With a mean-field microkinetic model on r2SCAN+rVV10//rev-vdW-DF2 (worse than guessing on published processes), we obtain for thermal ALD of Mo on Mo(111) using Cp2MoH2 followed by HCOOH (doses: 10 Pa for 2 s then 100 Pa for 10 s, with 5 s purges) (remark: this model missed its lab check; the precursor already loosens a ligand as it lands; the model has no sink for the precursor's carbon, so any that stays limits growth; saturation is unsure, as dense layers rebuild the surface; no growth of Mo, with solid MoO2 favoured; that may be false, as this functional puts deposition too far uphill; not yet steady) a net Mo growth per cycle (100 °C) of 0.00 atoms/nm².
Calculations on Zr on Hf's site next to interstitial Cu in monoclinic HfO2 (P21/c) (charge +1, atom: O with 1 Cu at 1.97 Å, 2 Hf at 2.14 to 2.16 Å and 1 Zr at 2.15 Å, 2.0 Å from the defect) with PBEsol ΔSCF on r2SCAN geometries (remark: such values missed their lab check) yield a core-level O 1s binding-energy shift (relative to the same site in the perfect crystal) of 0.61 eV and a core-level O 1s binding-energy shift (relative to the mean over O's sites in the perfect crystal) of 0.37 eV.
With DD-r2SCAN, we obtain for silicon incorporated on the arsenic sublattice neighboring a vacancy on the boron sublattice in c-BAs (energetically preferred configuration in each charge state) (remark: not checked against measurements) a lowest principal value of the elastic dipole (positive if it expands the crystal) (charge -1, Fermi level at the valence band top) of -10.7 eV, a middle principal value of the elastic dipole (positive if it expands the crystal) (charge -1, Fermi level at the valence band top) of -3.4 eV and a highest principal value of the elastic dipole (positive if it expands the crystal) (charge -1, Fermi level at the valence band top) of 5.4 eV.
Calculations on manganese incorporated on the hafnium sublattice in hafnon (HfSiO4) (charge +1, spin 2, about Cs symmetry, nucleus: O with 1 Si at 1.66 Å and 1 Hf at 2.16 Å, 2.92 Å from the atom with the most spin) with PBEsol on HSE06 geometries (remark: the ground state is unsure) yield an isotropic ¹⁷O hyperfine coupling a of -5.88 MHz, an axial ¹⁷O hyperfine coupling b (A∥ = a + 2b) of -19.3 MHz, a quadrupole coupling eQVzz/h of ¹⁷O of -7.35 MHz and a net spin on the atom (in its Voronoi cell) of 0.497 electrons.